Relaxed structures from a DFT study of these cases:
- a Ga vacancy with added 2 H near the interface of Al2O3 on GaN(0001)
- a Ga vacancy near the interface of Al2O3 on GaN(0001)

They can include metastable forms and reference structures, such as a clean host or a free molecule. Learned potentials proposed many of the starting structures, and made any amorphous part.

A periodic cell (Al52Ga74H6N75O79, charge +4, net moment 1 μB), relaxed in r2SCAN:
286
Lattice="11.4785 0 0 -0.4415 11.47 0 -0.3313 -0.3754 23.6772" pbc="T T T"
N 7.878 5.502 0.046
N 8.762 2.462 0.105
N 2.54 4.018 0.1
N 0.815 10.094 0.053
N 6.555 0.183 0.243
N 0.354 1.704 0.201
N 10.968 4.796 0.167
N 4.762 6.27 0.182
N 6.981 8.561 0.167
N 3.922 9.368 0.224
N 1.698 7.075 0.28
N 10.062 7.844 0.302
N 9.177 10.908 0.273
Ga 5.178 1.492 0.69
Ga 2.172 2.207 0.72
Ga 7.374 3.744 0.678
Ga 10.488 3.015 0.789
Ga 4.328 4.479 0.766
Ga 1.242 5.261 0.829
Ga 9.586 6.022 0.825
Ga 6.57 6.759 0.783
Ga 3.496 7.579 0.846
Ga 5.689 9.842 0.842
Ga 2.562 10.638 0.764
Ga 10.985 11.354 0.799
Ga 8.316 0.743 0.851
Ga 0.355 8.37 0.856
Ga 8.704 9.103 0.89
N 5.195 1.475 2.679
N 2.121 2.235 2.691
N 10.509 3.003 2.741
N 7.405 3.759 2.681
N 4.318 4.52 2.729
N 6.54 6.816 2.744
N 2.552 10.656 2.728
N 10.965 11.411 2.747
N 8.296 0.727 2.781
N 1.239 5.297 2.769
N 9.62 6.053 2.78
N 3.45 7.592 2.784
N 0.364 8.365 2.798
N 8.735 9.126 2.824
N 5.658 9.888 2.78
Ga 3.441 0.972 3.35
Ga 5.65 3.248 3.34
Ga 6.518 0.219 3.37
Ga 0.363 1.733 3.366
Ga 8.732 2.517 3.374
Ga 2.56 4.009 3.369
Ga 10.951 4.782 3.388
Ga 7.845 5.53 3.363
Ga 4.776 6.303 3.369
Ga 1.686 7.077 3.405
Ga 10.068 7.842 3.402
Ga 6.96 8.599 3.401
Ga 3.878 9.392 3.379
Ga 0.806 10.155 3.403
Ga 9.19 10.928 3.386
N 6.52 0.229 5.333
N 3.424 0.988 5.322
N 0.349 1.747 5.339
N 8.737 2.523 5.344
N 5.644 3.275 5.31
N 2.543 4.037 5.337
N 7.851 5.566 5.33
N 4.772 6.338 5.335
N 3.864 9.41 5.345
N 9.187 10.949 5.346
N 10.947 4.798 5.354
N 1.675 7.091 5.368
N 10.07 7.868 5.392
N 6.957 8.635 5.356
N 0.789 10.172 5.364
Ga 5.187 1.499 5.941
Ga 4.316 4.551 5.929
Ga 9.612 6.058 5.94
Ga 8.72 9.175 5.924
Ga 11.386 -0.025 5.984
Ga 8.285 0.737 5.957
Ga 2.109 2.259 5.973
Ga 10.506 3.016 5.973
Ga 7.402 3.789 5.951
Ga 1.226 5.308 5.986
Ga 6.539 6.845 5.959
Ga 3.45 7.618 5.952
Ga 0.381 8.391 5.96
Ga 5.63 9.921 5.958
Ga 2.55 10.688 5.978
N 8.283 0.732 7.934
N 5.165 1.512 7.9
N 7.405 3.814 7.92
N 4.303 4.581 7.886
N 9.616 6.097 7.941
N 6.561 6.881 7.932
N 3.441 7.639 7.917
N 8.73 9.203 7.902
N 5.619 9.94 7.929
N -0.095 -0.02 7.976
N 2.092 2.279 7.953
N 10.503 3.032 7.956
N 1.202 5.332 7.978
N 0.384 8.416 7.981
N 2.522 10.7 7.965
Ga 10.058 7.912 8.281
Ga 6.494 0.266 8.539
Ga 8.72 2.521 8.519
Ga 5.618 3.296 8.484
Ga 4.78 6.36 8.486
Ga 6.969 8.69 8.516
Ga 3.854 9.426 8.541
Ga 3.416 1.013 8.577
Ga 0.343 1.758 8.596
Ga 2.56 4.062 8.55
Ga 10.908 4.816 8.589
Ga 7.854 5.588 8.565
Ga 1.7 7.111 8.551
Ga 0.779 10.203 8.603
Ga 9.179 10.963 8.584
N 5.584 3.301 10.42
N 4.819 6.38 10.423
N 9.973 8.105 10.369
N 6.453 0.31 10.499
N 8.7 2.519 10.471
N 2.574 4.088 10.53
N 1.812 7.056 10.544
N 6.973 8.756 10.483
N 3.807 9.459 10.519
N 3.368 1.018 10.554
N 0.341 1.74 10.604
N 10.875 4.752 10.605
N 7.835 5.573 10.565
O 0.783 10.342 10.642
N 9.221 10.995 10.592
H 1.177 7.78 10.869
Ga 7.315 3.739 11.039
Ga 10.438 2.929 11.128
Ga 4.365 4.622 11.061
Ga 1.21 5.305 11.111
Ga 6.535 6.926 11.07
N 10.624 7.412 11.058
Ga 3.562 7.652 11.114
Ga 5.589 10.006 11.072
Ga 8.21 0.78 11.165
Ga 5.118 1.579 11.16
Ga 2.106 2.329 11.183
Ga 2.553 10.734 11.218
Ga 8.598 9.36 11.281
Ga -0.122 0.033 11.355
Ga 9.452 5.623 11.546
H 8.256 0.626 12.694
O 6.65 7.418 12.83
H -0.149 7.572 12.794
O 7.25 3.368 12.862
O 4.768 4.744 12.917
O 0.97 5.174 12.929
O 3.977 7.564 12.902
O 5.413 10.048 12.923
O 4.776 1.866 12.963
O 1.751 2.577 13.007
O 9.214 8.885 12.983
O 10.287 2.98 13.069
O 2.55 10.872 13.179
O 8.993 6.051 13.274
O -0.036 0.008 13.47
Al 8.161 7.632 13.723
O 0.236 7.804 13.657
Al 5.547 3.266 13.759
Al 0.373 3.664 13.773
Al 8.606 2.859 13.901
Al 4.133 6.088 13.878
Al 5.373 8.387 13.853
Al 4.223 10.863 13.965
Al 1.147 11.148 14.275
Al 0.881 6.255 14.377
Al 2.733 2.506 14.484
Al 10.479 8.976 14.476
O 8.558 1.235 14.71
O 2.616 6.101 14.748
O 11.032 5.048 14.833
Al 10.148 0.419 14.888
O 7.014 8.554 14.885
O 4.103 3.511 15.031
O 4.321 9.425 15.018
Al 9.264 5.626 15.079
O 5.168 6.841 15.052
O 5.195 0.578 15.163
O 6.615 2.887 15.207
O 8.893 3.901 15.235
O 9.562 7.553 15.222
O 2.204 0.965 15.348
O 1.31 3.289 15.33
O 0.588 9.784 15.29
O 9.393 10.206 15.282
Al 6.91 1.105 15.572
O 7.533 5.844 15.823
Al 7.916 9.589 16.018
O 10.821 1.356 16.245
Al 6.514 7.255 16.199
Al 7.428 4.07 16.381
O 0.812 6.423 16.375
O 6.978 10.963 16.423
Al 2.559 6.498 16.472
Al 1.01 1.987 16.627
Al -0.11 4.943 16.603
Al 4.099 9.16 16.718
Al 4.638 0.875 16.838
Al 4.33 3.925 16.76
O 2.568 8.241 16.781
Al 0.996 9.164 16.936
O 9.808 5.743 17.029
Al 9.571 7.524 17.204
O 7.939 8.239 17.163
O 6.263 1.458 17.296
O 3.788 2.339 17.369
O 5.918 4.408 17.419
O 3.225 5.189 17.417
O 5.302 7.993 17.369
O 10.813 8.797 17.431
O 0.024 3.435 17.486
O 4.012 10.736 17.548
Al 9.88 2.314 17.689
O 8.623 3.607 17.742
Al 7.272 0.273 18.027
O 8.841 0.935 18.246
O 1.572 1.379 18.217
O 1.593 9.845 18.486
Al 9.097 5.098 18.711
O 9.731 7.234 19.045
Al 3.322 2.316 19.134
Al 5.084 7.647 19.109
Al 10.307 9.249 19.157
Al 1.578 -0.056 19.27
Al 5.896 4.606 19.264
O 1.658 6.638 19.331
O 8.713 10.069 19.33
O 5.999 10.801 19.264
O -0.58 10.961 19.292
O 10.602 2.119 19.371
Al 0.322 3.41 19.442
O 2.129 3.685 19.352
O 10.774 4.926 19.41
Al 2.923 5.316 19.394
O 4.647 5.98 19.415
O 3.768 8.8 19.426
Al 4.175 10.628 19.47
Al 9.914 0.456 19.601
O 3.468 0.566 19.641
O 4.819 3.246 19.717
O 7.576 5.12 19.676
Al 1.968 8.43 19.676
Al -0.193 6.641 19.848
O 6.521 8.06 19.946
Al 7.162 9.638 19.884
O 0.161 8.474 20.108
O 1.618 -0.311 21.154
O 9.3 0.622 21.313
O 6.763 2.096 21.317
O 0.525 3.577 21.332
O 3.029 5.15 21.306
O 4.025 10.595 21.372
O 3.372 2.281 21.514
O 5.824 4.781 21.508
O 2.075 8.615 21.49
Al 5.269 2.933 21.591
O 8.999 3.85 21.578
O 10.793 6.287 21.567
O 7.276 9.734 21.642
Al 3.19 0.441 21.719
Al 7.63 5.12 21.674
O 8.041 6.903 21.724
O 4.848 7.63 21.745
O 10.05 9.256 21.73
Al 0.502 9.567 21.796
Al 8.372 2.128 21.896
Al 2.23 3.648 21.901
Al 6.653 8.054 21.916
Al 10.626 4.503 21.982
Al 4.482 5.89 22.002
Al 3.688 8.979 22.061
Al 8.789 10.486 22.129
Al 9.644 7.518 22.153
H 6.254 -0.227 22.898
H 0.007 1.319 22.857
H 1.369 6.729 22.937
N 5.272 2.872 23.642
N 3.111 0.523 23.669

A periodic cell (Al52Ga74H6N75O79, charge +4, net moment 1 μB), relaxed in r2SCAN:
286
Lattice="11.4785 0 0 -0.4415 11.47 0 -0.3313 -0.3754 23.6772" pbc="T T T"
N 7.877 5.501 0.046
N 8.761 2.461 0.104
N 2.539 4.017 0.099
N 0.814 10.094 0.053
N 6.555 0.182 0.243
N 0.353 1.703 0.201
N 10.968 4.795 0.165
N 4.762 6.269 0.181
N 6.98 8.561 0.168
N 3.922 9.368 0.225
N 1.698 7.074 0.279
N 10.061 7.843 0.302
N 9.177 10.908 0.273
Ga 5.178 1.491 0.69
Ga 2.171 2.206 0.72
Ga 7.373 3.743 0.678
Ga 10.487 3.014 0.788
Ga 4.327 4.478 0.766
Ga 1.241 5.26 0.828
Ga 9.585 6.021 0.823
Ga 6.569 6.758 0.783
Ga 3.496 7.578 0.845
Ga 5.689 9.841 0.844
Ga 2.562 10.637 0.764
Ga 10.985 11.353 0.798
Ga 8.316 0.742 0.851
Ga 0.355 8.37 0.854
Ga 8.703 9.103 0.889
N 5.195 1.473 2.68
N 2.121 2.233 2.691
N 10.508 3 2.74
N 7.404 3.757 2.681
N 4.318 4.519 2.728
N 6.539 6.814 2.744
N 2.551 10.655 2.728
N 10.965 11.409 2.746
N 8.295 0.724 2.782
N 1.239 5.295 2.767
N 9.619 6.05 2.779
N 3.45 7.591 2.783
N 0.363 8.363 2.797
N 8.734 9.125 2.823
N 5.657 9.887 2.781
Ga 5.649 3.247 3.339
Ga 6.518 0.217 3.372
Ga 3.441 0.97 3.35
Ga 0.363 1.73 3.366
Ga 8.731 2.515 3.373
Ga 2.56 4.007 3.368
Ga 10.951 4.779 3.386
Ga 7.844 5.528 3.362
Ga 4.775 6.301 3.369
Ga 1.686 7.075 3.402
Ga 10.067 7.839 3.4
Ga 6.96 8.598 3.401
Ga 3.878 9.391 3.38
Ga 0.805 10.154 3.402
Ga 9.19 10.927 3.387
N 6.52 0.227 5.336
N 3.424 0.985 5.323
N 0.35 1.743 5.34
N 8.737 2.519 5.343
N 5.643 3.273 5.31
N 2.543 4.034 5.336
N 7.848 5.563 5.329
N 4.77 6.337 5.335
N 3.863 9.409 5.347
N 9.188 10.946 5.347
N 10.948 4.794 5.351
N 1.675 7.089 5.364
N 10.068 7.863 5.388
N 6.957 8.633 5.356
N 0.788 10.17 5.362
Ga 5.186 1.497 5.941
Ga 4.315 4.549 5.929
Ga 9.61 6.051 5.936
Ga 8.721 9.171 5.921
Ga 11.387 -0.028 5.987
Ga 8.286 0.734 5.959
Ga 2.108 2.257 5.973
Ga 10.506 3.013 5.973
Ga 7.402 3.786 5.95
Ga 1.226 5.305 5.983
Ga 6.537 6.844 5.959
Ga 3.447 7.616 5.951
Ga 0.379 8.387 5.953
Ga 5.63 9.918 5.959
Ga 2.548 10.685 5.98
N 8.286 0.728 7.939
N 5.165 1.511 7.901
N 7.405 3.809 7.918
N 4.305 4.58 7.887
N 9.611 6.082 7.935
N 6.558 6.883 7.933
N 3.436 7.638 7.918
N 8.733 9.198 7.903
N 5.621 9.936 7.934
N -0.094 -0.023 7.981
N 2.092 2.278 7.954
N 10.504 3.026 7.953
N 1.203 5.33 7.974
N 0.377 8.411 7.965
N 2.519 10.697 7.967
Ga 10.046 7.893 8.275
Ga 6.494 0.265 8.535
Ga 8.722 2.52 8.52
Ga 5.62 3.295 8.486
Ga 2.561 4.062 8.549
Ga 4.776 6.361 8.486
Ga 1.692 7.11 8.547
Ga 6.976 8.69 8.514
Ga 3.851 9.425 8.539
Ga 3.415 1.012 8.577
Ga 0.343 1.756 8.6
Ga 10.911 4.809 8.589
Ga 7.849 5.585 8.562
Ga 0.775 10.194 8.61
Ga 9.182 10.955 8.585
N 10.33 8.186 10.299
N 5.595 3.31 10.422
N 4.81 6.39 10.423
N 6.455 0.312 10.496
N 8.706 2.527 10.475
N 2.578 4.094 10.53
N 1.78 7.067 10.546
N 6.997 8.758 10.491
N 3.806 9.458 10.519
N 3.377 1.028 10.553
N 0.34 1.748 10.607
N 10.881 4.764 10.594
N 7.827 5.581 10.554
O 0.803 10.367 10.643
N 9.23 10.994 10.596
H 1.149 7.796 10.87
Ga 7.328 3.757 11.046
Ga 10.444 2.955 11.13
Ga 4.369 4.626 11.06
Ga 1.208 5.302 11.11
Ga 6.531 6.924 11.07
Ga 3.541 7.652 11.116
Ga 5.579 10.01 11.069
Ga 8.205 0.801 11.163
Ga 5.125 1.589 11.159
Ga 2.107 2.335 11.182
N 10.441 7.483 11.23
Ga 2.564 10.747 11.221
Ga -0.108 0.039 11.357
Ga 8.519 9.456 11.365
Ga 9.469 5.724 11.5
H 8.247 0.578 12.687
O 6.636 7.424 12.827
H -0.075 7.665 12.758
O 7.253 3.36 12.863
O 4.77 4.744 12.917
O 0.972 5.178 12.929
O 3.963 7.563 12.903
O 5.415 10.048 12.921
O 4.788 1.86 12.964
O 1.756 2.583 13.008
O 9.183 8.889 12.988
O 10.295 2.973 13.073
O 2.554 10.878 13.181
O 8.971 6.04 13.276
O -0.033 0.007 13.467
Al 8.147 7.611 13.729
O 0.242 7.823 13.671
Al 5.55 3.266 13.759
Al 0.373 3.669 13.773
Al 8.617 2.867 13.898
Al 4.125 6.085 13.879
Al 5.363 8.385 13.853
Al 4.227 10.87 13.964
Al 1.15 11.152 14.277
Al 0.874 6.264 14.372
Al 2.729 2.514 14.489
Al 10.486 8.975 14.497
O 8.558 1.238 14.699
O 2.608 6.1 14.75
O 11.029 5.054 14.831
Al 10.147 0.422 14.886
O 7.009 8.55 14.886
O 4.102 3.515 15.029
O 4.319 9.43 15.016
Al 9.259 5.623 15.066
O 5.161 6.841 15.052
O 5.197 0.581 15.165
O 6.611 2.892 15.212
O 8.895 3.898 15.242
O 9.562 7.554 15.223
O 2.203 0.972 15.35
O 1.306 3.293 15.332
O 0.587 9.8 15.303
O 9.39 10.207 15.277
Al 6.913 1.11 15.571
O 7.53 5.844 15.818
Al 7.914 9.586 16.015
O 10.819 1.357 16.244
Al 6.509 7.253 16.2
Al 7.427 4.071 16.382
O 0.805 6.427 16.378
O 6.98 10.965 16.419
Al 2.552 6.499 16.473
Al 1.008 1.989 16.628
Al -0.117 4.946 16.602
Al 4.097 9.161 16.717
Al 4.641 0.877 16.84
Al 4.33 3.929 16.76
O 2.566 8.243 16.78
Al 0.996 9.169 16.942
O 9.801 5.743 17.035
Al 9.57 7.524 17.207
O 7.938 8.239 17.163
O 6.265 1.458 17.297
O 3.79 2.341 17.368
O 5.917 4.413 17.42
O 3.223 5.191 17.417
O 5.3 7.994 17.369
O 10.812 8.8 17.429
O 0.019 3.438 17.486
O 4.012 10.738 17.547
Al 9.879 2.312 17.689
O 8.618 3.602 17.744
Al 7.274 0.271 18.025
O 8.842 0.933 18.244
O 1.571 1.382 18.218
O 1.595 9.847 18.49
Al 9.094 5.088 18.711
O 9.735 7.249 19.05
Al 3.32 2.317 19.131
Al 5.083 7.648 19.108
Al 10.304 9.245 19.159
Al 1.577 -0.054 19.271
Al 5.894 4.607 19.265
O 1.657 6.639 19.332
O 8.712 10.071 19.332
O 5.999 10.801 19.262
O -0.58 10.96 19.292
O 10.601 2.119 19.37
Al 0.32 3.412 19.442
O 2.127 3.686 19.351
O 10.77 4.928 19.412
Al 2.921 5.317 19.393
O 4.646 5.981 19.416
O 3.769 8.801 19.427
Al 4.174 10.629 19.47
Al 9.913 0.455 19.601
O 3.467 0.567 19.641
O 4.817 3.247 19.716
O 7.575 5.12 19.676
Al 1.969 8.432 19.678
Al -0.194 6.644 19.849
O 6.521 8.06 19.945
Al 7.161 9.638 19.884
O 0.164 8.478 20.112
O 1.618 -0.309 21.155
O 9.299 0.622 21.313
O 6.762 2.096 21.316
O 0.524 3.577 21.332
O 3.028 5.15 21.306
O 4.025 10.596 21.372
O 3.372 2.281 21.515
O 5.823 4.781 21.506
O 2.077 8.616 21.492
Al 5.268 2.932 21.591
O 8.998 3.85 21.577
O 10.794 6.288 21.568
O 7.274 9.734 21.643
Al 3.189 0.441 21.719
Al 7.629 5.119 21.674
O 8.04 6.902 21.724
O 4.848 7.63 21.746
O 10.048 9.256 21.729
Al 0.502 9.567 21.795
Al 8.371 2.128 21.896
Al 2.229 3.648 21.9
Al 6.652 8.053 21.916
Al 10.625 4.504 21.98
Al 4.481 5.89 22.001
Al 3.689 8.981 22.062
Al 8.788 10.486 22.129
Al 9.643 7.518 22.153
H 6.253 -0.228 22.899
H 0.008 1.318 22.856
H 1.369 6.729 22.936
N 5.271 2.871 23.642
N 3.11 0.522 23.669

A periodic cell (Al52Ga74H6N75O79, charge +3, net moment 2 μB), relaxed in r2SCAN:
286
Lattice="11.4785 0 0 -0.4415 11.47 0 -0.3313 -0.3754 23.6772" pbc="T T T"
N 7.878 5.499 0.043
N 0.815 10.092 0.05
N 8.762 2.459 0.105
N 2.54 4.015 0.098
N 6.557 0.18 0.243
N 0.355 1.701 0.2
N 10.969 4.793 0.159
N 4.763 6.267 0.181
N 6.981 8.558 0.166
N 3.924 9.366 0.224
N 1.7 7.073 0.276
N 10.062 7.842 0.3
N 9.177 10.906 0.27
Ga 5.179 1.489 0.692
Ga 2.173 2.204 0.721
Ga 7.375 3.743 0.68
Ga 10.489 3.014 0.789
Ga 4.328 4.476 0.768
Ga 1.241 5.258 0.829
Ga 9.588 6.019 0.823
Ga 6.571 6.756 0.786
Ga 3.497 7.576 0.847
Ga 5.69 9.838 0.846
Ga 2.562 10.635 0.766
Ga 10.985 11.35 0.8
Ga 8.318 0.739 0.854
Ga 0.356 8.368 0.855
Ga 8.704 9.101 0.89
N 5.198 1.473 2.678
N 2.124 2.232 2.69
N 10.512 3.001 2.738
N 7.407 3.758 2.68
N 4.321 4.518 2.727
N 6.543 6.814 2.744
N 2.553 10.653 2.727
N 10.967 11.407 2.745
N 8.299 0.723 2.782
N 1.241 5.295 2.767
N 9.623 6.049 2.773
N 3.452 7.59 2.783
N 0.366 8.362 2.792
N 8.737 9.124 2.819
N 5.661 9.885 2.781
Ga 5.653 3.247 3.343
Ga 6.521 0.216 3.375
Ga 3.444 0.968 3.355
Ga 0.365 1.729 3.368
Ga 8.735 2.515 3.377
Ga 2.562 4.008 3.371
Ga 10.952 4.781 3.393
Ga 7.851 5.529 3.37
Ga 4.779 6.302 3.374
Ga 1.686 7.076 3.41
Ga 10.07 7.839 3.405
Ga 6.967 8.598 3.41
Ga 3.881 9.39 3.384
Ga 0.807 10.15 3.41
Ga 9.192 10.922 3.395
N 6.524 0.228 5.333
N 3.429 0.985 5.323
N 0.354 1.743 5.337
N 8.741 2.52 5.34
N 5.65 3.274 5.309
N 2.549 4.034 5.334
N 7.86 5.567 5.33
N 4.776 6.338 5.334
N 3.869 9.409 5.345
N 9.191 10.942 5.349
N 10.949 4.797 5.352
N 1.676 7.091 5.367
N 10.074 7.865 5.376
N 6.968 8.635 5.36
N 0.792 10.166 5.365
Ga 5.192 1.498 5.948
Ga 4.321 4.55 5.934
Ga 11.391 -0.03 5.992
Ga 8.291 0.734 5.963
Ga 2.112 2.257 5.977
Ga 10.509 3.015 5.976
Ga 7.41 3.791 5.957
Ga 1.229 5.306 5.988
Ga 9.621 6.068 5.964
Ga 6.546 6.845 5.966
Ga 3.451 7.616 5.955
Ga 0.371 8.384 5.982
Ga 8.738 9.162 5.952
Ga 5.637 9.918 5.964
Ga 2.551 10.683 5.986
N 8.287 0.734 7.933
N 5.171 1.515 7.904
N 10.507 3.022 7.946
N 7.413 3.817 7.918
N 4.312 4.58 7.887
N 9.629 6.098 7.943
N 6.567 6.881 7.931
N 3.446 7.639 7.915
N 8.748 9.195 7.914
N 5.625 9.939 7.929
N -0.087 -0.023 7.978
N 2.098 2.277 7.951
N 1.211 5.327 7.969
N 0.383 8.409 7.976
N 2.526 10.698 7.967
Ga 10.066 7.903 8.429
Ga 6.501 0.265 8.543
Ga 8.724 2.522 8.527
Ga 5.631 3.3 8.494
Ga 4.786 6.363 8.49
Ga 1.699 7.11 8.548
Ga 6.984 8.692 8.524
Ga 3.86 9.426 8.546
Ga 3.421 1.013 8.581
Ga 0.347 1.755 8.601
Ga 2.566 4.062 8.552
Ga 10.913 4.807 8.593
Ga 7.87 5.594 8.575
Ga 0.779 10.189 8.614
Ga 9.184 10.962 8.592
N 5.606 3.314 10.429
N 4.815 6.39 10.424
N 10.012 8.158 10.38
N 6.458 0.313 10.499
N 8.699 2.529 10.473
N 2.585 4.088 10.528
N 1.8 7.053 10.531
N 6.984 8.767 10.482
N 3.815 9.464 10.521
N 3.382 1.028 10.555
N 0.347 1.741 10.604
N 10.891 4.723 10.582
N 7.851 5.59 10.563
O 0.799 10.363 10.637
N 9.209 11.026 10.593
H 1.111 7.73 10.854
Ga 10.439 2.942 11.121
Ga 7.344 3.774 11.054
Ga 4.372 4.628 11.058
Ga 1.2 5.301 11.09
Ga 6.545 6.938 11.054
Ga 3.543 7.656 11.11
Ga 5.608 10.004 11.073
Ga 8.214 0.787 11.17
Ga 5.135 1.588 11.158
Ga 2.108 2.333 11.179
N 10.566 7.395 11.229
Ga 8.677 9.323 11.22
Ga 2.563 10.743 11.216
Ga -0.125 0.034 11.337
Ga 9.52 5.769 11.493
H 8.237 0.67 12.701
H -0.103 7.669 12.71
O 6.614 7.426 12.821
O 7.248 3.37 12.873
O 4.759 4.741 12.921
O 0.971 5.171 12.914
O 3.952 7.569 12.903
O 5.406 10.054 12.924
O 4.796 1.85 12.967
O 1.754 2.582 13.008
O 9.177 8.917 13.001
O 10.296 2.964 13.072
O 2.547 10.886 13.181
O 8.938 6.043 13.278
O -0.04 0.015 13.479
O 0.224 7.822 13.638
Al 8.139 7.634 13.689
Al 5.549 3.265 13.755
Al 0.368 3.672 13.758
Al 5.356 8.392 13.842
Al 8.621 2.862 13.888
Al 4.117 6.091 13.871
Al 4.22 10.878 13.957
Al 0.859 6.275 14.34
Al 1.14 11.15 14.276
Al 10.461 8.969 14.45
Al 2.716 2.516 14.49
O 8.557 1.245 14.723
O 2.594 6.101 14.736
O 11.018 5.061 14.812
Al 10.147 0.417 14.884
O 7.004 8.544 14.884
O 4.09 3.51 15.031
Al 9.241 5.632 15.047
O 4.309 9.434 15.012
O 5.148 6.84 15.055
O 5.192 0.579 15.171
O 6.593 2.89 15.223
O 8.886 3.902 15.234
O 9.567 7.551 15.234
O 1.291 3.298 15.332
O 0.589 9.792 15.295
O 9.396 10.207 15.293
O 2.191 0.975 15.355
Al 6.908 1.11 15.572
O 7.523 5.839 15.842
Al 7.916 9.581 16.006
Al 6.506 7.255 16.191
O 10.815 1.354 16.252
Al 7.424 4.068 16.378
O 0.798 6.422 16.376
O 6.973 10.956 16.415
Al 2.543 6.492 16.457
Al 1.002 1.987 16.625
Al -0.122 4.939 16.576
Al 4.093 9.157 16.709
Al 4.639 0.873 16.841
Al 4.327 3.925 16.755
O 2.565 8.234 16.782
Al 0.992 9.161 16.928
O 9.803 5.735 17.042
Al 9.572 7.521 17.19
O 7.938 8.243 17.164
O 6.262 1.449 17.305
O 3.789 2.338 17.372
O 5.911 4.402 17.425
O 3.22 5.19 17.412
O 5.3 7.997 17.367
O 10.815 8.796 17.435
O 0.015 3.441 17.488
O 4.008 10.731 17.548
Al 9.874 2.304 17.683
O 8.614 3.592 17.742
Al 7.273 0.258 18.019
O 8.838 0.924 18.246
O 1.569 1.382 18.22
O 1.593 9.843 18.484
Al 9.092 5.082 18.701
O 9.735 7.251 19.048
Al 3.317 2.314 19.132
Al 5.081 7.644 19.101
Al 10.303 9.237 19.153
Al 1.575 -0.06 19.266
O 2.125 3.685 19.349
Al 5.892 4.602 19.262
O 1.652 6.635 19.334
O 8.713 10.067 19.339
O 5.998 10.79 19.261
O -0.582 10.955 19.291
O 10.598 2.114 19.367
Al 0.316 3.409 19.435
O 10.759 4.921 19.428
Al 2.918 5.316 19.386
O 4.643 5.978 19.413
O 3.767 8.795 19.429
Al 4.172 10.623 19.465
Al 9.912 0.449 19.599
O 3.467 0.563 19.64
O 4.816 3.242 19.721
O 7.575 5.114 19.674
Al 1.966 8.429 19.673
Al -0.2 6.641 19.846
O 6.517 8.052 19.945
Al 7.161 9.628 19.88
O 0.163 8.477 20.115
O 1.618 -0.313 21.152
O 9.298 0.619 21.313
O 6.762 2.093 21.318
O 0.524 3.57 21.329
O 3.028 5.147 21.304
O 4.025 10.592 21.37
O 3.369 2.277 21.514
O 5.823 4.779 21.506
O 2.077 8.613 21.49
Al 5.267 2.93 21.591
O 8.996 3.846 21.578
O 10.796 6.288 21.569
O 7.272 9.729 21.64
Al 3.188 0.437 21.717
Al 7.629 5.116 21.671
O 8.04 6.899 21.722
O 4.847 7.626 21.747
O 10.047 9.254 21.731
Al 0.501 9.562 21.792
Al 8.371 2.125 21.897
Al 2.228 3.645 21.899
Al 6.651 8.049 21.916
Al 10.625 4.502 21.972
Al 4.48 5.887 22.002
Al 3.689 8.977 22.061
Al 8.786 10.482 22.126
Al 9.643 7.516 22.152
H 6.255 -0.23 22.899
H 0.009 1.316 22.855
H 1.372 6.727 22.933
N 5.272 2.869 23.64
N 3.112 0.519 23.668
